Simulation summary

Crystal; System; Functional; Remark; ¹⁷O quadrupolar coupling constant C_Q [MHz]; Quadrupolar asymmetry
InGaZnO4 (amorphous, quench rate = 270 K/ps); "O atom (bonded to 2 In and 2 Ga; 3.32 Å from the defect) at an O vacancy (charge 0; the missing O was bonded to 2 In and 1 Zn; nearest metals Zn at 1.7 Å, In at 1.8 Å, In at 2.3 Å, Ga at 3.2 Å and Ga at 3.2 Å)"; DFT (r2SCAN); "such values missed their lab check; a learned potential made the glass"; 3.33; 0.50